Calculated properties

According to LAK on r2SCAN geometries, an O atom (bonded to 1 In, 2 Ga and 1 Zn; 2.71 Å from the defect) at an O vacancy (charge 0; the missing O was bonded to 3 In and 1 Ga; nearest metals Ga at 1.8 Å, In at 2.0 Å, In at 2.3 Å, In at 2.6 Å and Ga at 3.6 Å) in amorphous form of InGaZnO4 (remark: such values missed their lab check; a learned potential made the glass; it may ionize in a larger cell) has a ¹⁷O QCC (C_Q) of -1.92 MHz.